AlN (wurtzite), Y content 25% of cation sites (stress-free, one quasi-random Al36Y12N48 cell, single domain) was studied in HSE (remark: the same calculation in r2SCAN+rVV10 missed its lab check), where its piezoelectric strain constant d<sub>33</sub> equals 12.4 pm/V, its piezoelectric strain constant d<sub>31</sub> equals -5.3 pm/V, its piezoelectric strain constant d<sub>15</sub> equals -4.5 pm/V and its clamped-film piezoelectric coefficient d33,f along c equals 7.49 pm/V. Within r2SCAN-D4//ωB97X-D3(BJ), the gas-phase reaction SiCl(CH3)3 + Si(OH)(OSiH3)3 → Si(CH3)3(OSi(OSiH3)3) + HCl (second reactant: a molecular model of a lone silanol; surface modeled: silica) (remark: not checked against measurements) is found to have an enthalpy of activation at 298 K (singlet pathway, from separated reactants) of 97.3 kJ mol⁻¹. Interstitial gallium in β-gallium(III) oxide in C2/m (net spin 1 μB at charge +2 and 0 μB at charge +1) was studied in HSE (remark: one charge is never the lowest (negative U); the host also self-traps holes; such values missed their lab check), where its 0 K emission peak width (FWHM) for capture of a VBM hole by the +1 charge state equals 0.57 eV. the Si–O bond-breaking reaction in the etching of SiO<sub>2</sub> by aqueous HF<sub>2</sub>⁻ with NH<sub>4</sub>⁺, modeled by the Si(OSiH<sub>3</sub>)<sub>3</sub>-OH cluster (3 further explicit waters, etchant at 1 mol/L, its parts already together, associative path) was studied in LC-ωPBE-D3(BJ)/SMD//B3LYP-D4 (remark: this method missed its lab check), where its ΔG‡ at 25 °C (maximum rise in G from the reactants or any prior minimum) equals 56.2 kJ mol⁻¹ and its per-bond log10 TST rate (rate in s⁻¹) for 1 M preassociated etchant at T = 25 °C equals 2.9. Within LAK + Boltzmann transport with a constant relaxation time, LaIr3B2 in P6/mmm (r2SCAN structure) (remark: the same calculation in r2SCAN missed its lab check on Hall coefficients for a constant mean free path; so anisotropic that a polycrystal's value can lie far from the mean) is found to have an ordinary R<sub>H</sub> at 295 K (H ∥ a, low-field limit, negative if electron-like) of 5.41 ×10⁻¹⁰ m³/C, an ordinary Hall coefficient R<sub>0</sub> in the low-field limit (T = 295 K, H ∥ c, negative for electrons) of 3.85 ×10⁻¹⁰ m³/C and a directionally averaged low-field Hall coefficient R<sub>0</sub> at T = 295 K of 4.89 ×10⁻¹⁰ m³/C. Within r2SCAN+rVV10, wurtzite-type Al<sub>0.67</sub>Sc<sub>0.33</sub>N doped with zinc on 4.17% of the cation sites and oxygen on 4.17% of the anion sites (stress-free, one quasi-random Al30Sc16Zn2N46O2 cell) is found to have an open-circuit longitudinal sound velocity along the c axis of 8.55 km s⁻¹. Within r²SCAN, S substituting for Al at the metastable form of the coincidence interface of NiAl(110) with N-terminated wurtzite AlN(000-1) (substituting on the most compressed Al site, one solute atom per 0.93 nm², matched at 8:11 surface cells, rotated by 12.4°, AlN strained by 3.7% and -2.7%) (remark: not checked against measurements; an idealized interface, with no sites tried inside the AlN; the clean interface may be only metastable; the solute relaxes over 1 Å off that site) is found to have an E<sub>seg</sub> vs. substitutional solute in bulk NiAl (E<sub>seg</sub> < 0: segregation favored) of -1.09 eV. the aqueous cleavage of the Si-O bond of Si(OH)3-OSi(OH)3 (a cluster model of SiO2) by water (helped by NH4⁺) (3 further explicit waters, etchant at 1 mol/L, associative path) was studied in PBE0-D3(BJ)/SMD//B3LYP-D4 (remark: this method missed its lab check), where its ΔG‡ at 25 °C (maximum rise in G from the reactants or any prior minimum) equals 79.4 kJ mol⁻¹ and its log10 of the pseudo-first-order Eyring rate constant per bond in s⁻¹ at 25 °C and 1 mol/L etchant equals -1.1. Within RPBE//r2SCAN+rVV10, the etch step (*Ge)(*GeH)(*Si)Si(OH) + HBr(g) → (*Ge)(*GeH)(*Si)SiBr + H2O(g) (HBr replacing OH) on slab of Si<sub>0.5</sub>Ge<sub>0.5</sub>(100) with OH and H bonded to the Si and Ge atoms of each dimer, respectively, on alternating sides of the row (at the Si that starts bonded to O at 1.66, Si at 2.36, Ge at 2.40 and Ge at 2.47 Å, whose 1.66 Å bond breaks, 1.22 nm² cell) (remark: r2SCAN+rVV10 missed its lab check on barriers; one random arrangement of the alloy) is found to have an energy barrier from the adsorbed reactants to the transition state of 0.82 eV, a transition-state energy relative to the separated reactants of 0.70 eV and an E<sub>a</sub>,rev (from adsorbed products) of 0.84 eV. HfCl4 adsorbed on a full inhibitor layer of butylphosphonic acid (bound by BuPO3H2 + OH* → PC4H10O3* + H2O; 5.4 per nm²), less one molecule per cell, on a-Al<sub>2</sub>O<sub>3</sub> (7.2 OH/nm²) (1.11 nm² cell) was studied in optB88-vdW//r2SCAN+rVV10 (remark: not checked against measurements; it binds more strongly between the inhibitors; one patch of a glass that a learned potential made; the reference layer relaxed to a lower form; the slab has a lower form), where its energy change on adsorption of the intact molecule (negative if bound) equals -0.93 eV. Within transition-state theory on r2SCAN+rVV10, the reaction Ru(tmm)(CO)3 → Ru(tmm)(CO)2* + CO* (Ru(tmm)(CO)3 = tricarbonyl(trimethylenemethane)ruthenium) at a full inhibitor layer of acetic acid (bound by AcOH → C2H3O2* + ½ H2; 6.8 per nm²), less one molecule per cell, on bare Co(0001) surface (1.47 nm² cell, gas at 10 Pa) (remark: not checked against measurements; a spectator ligand has slipped on or left its metal; from a constrained structure, not a true saddle; other bonds change too; the inhibitors move aside, over an unknown barrier; the product can fall back, so it assumes a further step that takes 1 s; the top may be a constrained point on the way into the layer; with estimated vibrations) is found to have a log10(r<sub>net</sub> / s⁻¹) per site at 150 °C, competing reactions neglected of -24.5, a log10(r<sub>net</sub> / s⁻¹) per site at 250 °C, competing reactions neglected of -22.8 and a log10(r<sub>net</sub> / s⁻¹) per site at 350 °C, competing reactions neglected of -21.6. Within harmonic transition-state theory on r2SCAN+rVV10//rev-vdW-DF2, the reaction between surface-bound Zn(C<sub>2</sub>H<sub>5</sub>) and H that leaves Zn and C<sub>2</sub>H<sub>6</sub> adsorbed on the (0001) plane of ruthenium (remark: the same calculation in rev-vdW-DF2 missed its lab check on barriers) is found to have a lg(k<sub>f</sub>/s⁻¹) at 200 °C, site-normalised, unit coverages of -1.1, a lg(k<sub>f</sub>/s⁻¹) at 300 °C, site-normalised, unit coverages of 1.3, a lg(k<sub>f</sub>/s⁻¹) at 400 °C, site-normalised, unit coverages of 3.0 and a lg(k<sub>rev</sub>/s⁻¹) at 300 °C, site-normalised, unit coverages of 1.4. the aqueous cleavage of the Si-Si bond of Si(SiH3)(CH3)(OH)-SiH3 (a cluster model of silicon with carbon) by HF (3 further explicit waters, etchant at 1 mol/L, an alternative to the lowest path found, direct path with no adduct) was studied in ωB97M-V/C-PCM//B3LYP-D4 (remark: this method missed its lab check), where its ΔG‡ at 25 °C (maximum rise in G from the reactants or any prior minimum) equals 102.1 kJ mol⁻¹. Within scalar-relativistic r2SCAN, an isolated neutral K–Xe atom pair (lowest electronic state found) is found to have an ε<sub>HOMO</sub>(R = 3.25 Å) of -2.36 eV, an ε<sub>HOMO</sub>(R = 3.5 Å) of -2.40 eV and an ε<sub>HOMO</sub>(R = 3.75 Å) of -2.44 eV. Within RPBE, dangling bond on a silicon atom with two nitrogen and one oxygen nearest neighbors, in the vicinity of the Si<sub>4</sub>O<sub>5</sub>N<sub>2</sub>/Si(001) interface (4.1 Å into the amorphous Si4O5N2 from interface 1, total charge 0, reaction: Si-F + H2O → Si-OH + HF) (remark: one path at one site in one model; an end point may not be fully relaxed; the path dips below its end; the products have a lower arrangement; not checked against measurements) is found to have an E<sub>final</sub> − [E(isolated neutral passivated site) + E(H<sub>2</sub>O, gas)] of 1.18 eV. Within transition-state theory on ωB97M-V//r2SCAN+rVV10, Mo(CO)6 adsorbed on a full inhibitor layer of butanal (bound by butanal → C4H8O*; 0.9 per nm²) on amorphous Si<sub>3</sub>N<sub>4</sub> with surface densities of 4.3 NH<sub>2</sub> and 4.3 NH per nm² (1.16 nm² cell) (remark: not checked against measurements; one patch of a glass that a learned potential made; the slab has a lower form; with estimated vibrations) is found to have an activation energy of non-dissociative desorption at 250 °C (Arrhenius) of 0.55 eV, a log10 of the rate constant for non-dissociative desorption in s⁻¹ at 150 °C of 9.9, a log10 of the rate constant for non-dissociative desorption in s⁻¹ at 250 °C of 11.1 and a log10 of the rate constant for non-dissociative desorption in s⁻¹ at 350 °C of 12.0.